DFT results

| Formula | Symmetry | Method | Electron effective mass for density of states calculations [m0] | CB effective density of states at 300 K [per cm³] | E_CB2 − E_CB1 [eV] | Hole mass [m0] | Hole DOS effective mass [m0] | Effective density of states in the valence band at 300 K [per cm³] |
|---|---|---|---|---|---|---|---|---|
| Pb2SrO2Se | P2_1/m | r²SCAN | 1.6 | 4.9e+19 | 0.07 | 1.1 | 2.8 | 1.2e+20 |
| Ba3PN | Pmc2_1 | r²SCAN+rVV10 | 0.56 | 1.1e+19 | 0.12 | 1.9 | 5.1 | 2.8e+20 |
| C10H26Cl2MgN6O8 | P-1 | r²SCAN+rVV10 | 5.9 | 3.6e+20 | 0.37 | 6.5 | 9.7 | 7.6e+20 |
| AuBaO2 | C2/m | r²SCAN | 6.9 | 4.5e+20 | 1.29 | 1.3 | 1.3 | 3.7e+19 |